1. zincblende GeSi, Fe(Ge), ordered model, charge -1, 1 unpaired electron: PBEsol (partly with r2SCAN force constants) + T-matrix (remark: not checked against measurements; leaves out scattering by the defect's spin or reorientation; rough, as its electronic state depends on the k-points; the real, disordered material conducts heat much less well) minimum resonant phonon-scattering frequency, sharp or broad, from the phase shifts δ(ω) 1.5 THz
2. zincblende gallium arsenide, Al(i), charge +3: r2SCAN + T-matrix (remark: not checked against measurements; the defect's scattering is probably a little low; a charged defect's resonance can depend on the cell's size) minimum resonant phonon-scattering frequency, sharp or broad, from the phase shifts δ(ω) 4.2 THz
3. cubic boron phosphide, O(P), charge -1, O relaxed off the site: HSE06 (partly with r2SCAN force constants) + T-matrix (remark: not checked against measurements; from a small supercell, whose images affect the defect strongly) minimum resonant phonon-scattering frequency, sharp or broad, from the phase shifts δ(ω) 5.0 THz
4. BN (space group F-43m), Y on B's site, neutral: HSE06 (partly with r2SCAN force constants) + T-matrix (remark: not checked against measurements; from a small supercell, whose images affect the defect strongly) minimum resonant phonon-scattering frequency, sharp or broad, from the phase shifts δ(ω) 4.4 THz
5. 4H-SiC (space group P63mc), Ni on C's site, 4H polytype, quasi-cubic (k) C site, charge +2, Ni relaxed off the site, like an interstitial beside a vacancy: HSE06 (partly with r2SCAN force constants) + T-matrix (remark: not checked against measurements; the defect's scattering is probably a little low; a charged defect's resonance can depend on the cell's size; from a small supercell, whose images affect the defect strongly) minimum resonant phonon-scattering frequency, sharp or broad, from the phase shifts δ(ω) 3.5 THz
6. ZB indium phosphide, phosphorus monovacancy (V_P), charge +3: HSE06 (partly with r2SCAN force constants) + T-matrix (remark: not checked against measurements; the defect's scattering is probably a little low; a charged defect's resonance can depend on the cell's size; a lower structure may have been missed; this charge state may not be the stable one) minimum resonant phonon-scattering frequency, sharp or broad, from the phase shifts δ(ω) 1.9 THz
7. corundum (alumina), Si(O), charge +4, Si relaxed off the site, like an interstitial beside a vacancy: r2SCAN + T-matrix (remark: not checked against measurements; the defect's scattering is probably a little low; a charged defect's resonance can depend on the cell's size) minimum resonant phonon-scattering frequency, sharp or broad, from the phase shifts δ(ω) 3.9 THz
8. zinc-blende InAs (space group F-43m), Nb on In's site, charge +1, 1 unpaired electron: r2SCAN + T-matrix (remark: not checked against measurements; the defect's scattering is probably a little low; a charged defect's resonance can depend on the cell's size; leaves out scattering by the defect's spin or reorientation; the host's gap nearly or wholly closes in this functional; sensitive to a small gap between the defect's levels) minimum resonant phonon-scattering frequency, sharp or broad, from the phase shifts δ(ω) 1.9 THz
9. C (space group Fd-3m), interstitial B, charge +1: HSE06 (partly with r2SCAN force constants) + T-matrix (remark: not checked against measurements; from a small supercell, whose images affect the defect strongly) minimum resonant phonon-scattering frequency, sharp or broad, from the phase shifts δ(ω) 7.9 THz
10. MgO (magnesium oxide) (space group No. 225), Na(i), charge +1: r2SCAN + T-matrix (remark: not checked against measurements; the defect's scattering is probably a little low; a charged defect's resonance can depend on the cell's size) minimum resonant phonon-scattering frequency, sharp or broad, from the phase shifts δ(ω) 2.1 THz
11. beta-Ga2O3 (space group C2/m), Rh on Ga's site, octahedral Ga site, neutral: HSE06 (partly with r2SCAN force constants) + T-matrix (remark: not checked against measurements) minimum resonant phonon-scattering frequency, sharp or broad, from the phase shifts δ(ω) 5.2 THz
12. beta-silicon nitride, Er(Si), charge -1: HSE06 (partly with r2SCAN force constants) + T-matrix (remark: not checked against measurements; the defect's scattering is probably a little low; a charged defect's resonance can depend on the cell's size; this method makes the pure crystal's conductivity far too high) minimum resonant phonon-scattering frequency, sharp or broad, from the phase shifts δ(ω) 2.4 THz
13. ZnInGaO4 (space group R3m), Ir on Zn's site, ordered model, charge +3: r2SCAN + T-matrix (remark: not checked against measurements; the defect's scattering is probably a little low; a charged defect's resonance can depend on the cell's size; the real, disordered material conducts heat much less well) minimum resonant phonon-scattering frequency, sharp or broad, from the phase shifts δ(ω) 2.3 THz
14. wurtzite zinc oxide, C(Zn), charge +2, C relaxed off the site: PBEsol (partly with r2SCAN force constants) + T-matrix (remark: not checked against measurements; the defect's scattering is probably a little low; a charged defect's resonance can depend on the cell's size; rough, as an atom is too loosely held to be harmonic) minimum resonant phonon-scattering frequency, sharp or broad, from the phase shifts δ(ω) 1.3 THz
15. zinc-blende ZnSe (space group F-43m), C on Se's site, charge -2: PBEsol (partly with r2SCAN force constants) + T-matrix (remark: not checked against measurements; the defect's scattering is probably a little low; a charged defect's resonance can depend on the cell's size) minimum resonant phonon-scattering frequency, sharp or broad, from the phase shifts δ(ω) 2.9 THz
16. zincblende aluminum antimonide, O(Sb), charge -1, O relaxed off the site: r2SCAN + T-matrix (remark: not checked against measurements; the defect's scattering is probably a little low; a charged defect's resonance can depend on the cell's size) minimum resonant phonon-scattering frequency, sharp or broad, from the phase shifts δ(ω) 3.1 THz
17. wurtzite aluminum nitride, Cr(Al), charge +1, 2 unpaired electrons: HSE06 (partly with r2SCAN force constants) + T-matrix (remark: not checked against measurements; the defect's scattering is probably a little low; a charged defect's resonance can depend on the cell's size; leaves out scattering by the defect's spin or reorientation) minimum resonant phonon-scattering frequency, sharp or broad, from the phase shifts δ(ω) 6.2 THz
18. c-indium oxide, Al(In), S6-symmetric In site, neutral: r2SCAN + T-matrix (remark: not checked against measurements) minimum resonant phonon-scattering frequency, sharp or broad, from the phase shifts δ(ω) 4.8 THz
19. hexagonal indium nitride, C(N), neutral, 1 unpaired electron: r2SCAN + T-matrix (remark: not checked against measurements; leaves out scattering by the defect's spin or reorientation; rough, as its electronic state depends on the k-points; sensitive to a small gap between the defect's levels) minimum resonant phonon-scattering frequency, sharp or broad, from the phase shifts δ(ω) 5.4 THz
20. diamond-cubic germanium, W(Ge), neutral, 2 unpaired electrons: PBEsol (partly with r2SCAN force constants) + T-matrix (remark: not checked against measurements; leaves out scattering by the defect's spin or reorientation; from a small supercell, whose images affect the defect strongly; the host's gap nearly or wholly closes in this functional) minimum resonant phonon-scattering frequency, sharp or broad, from the phase shifts δ(ω) 1.6 THz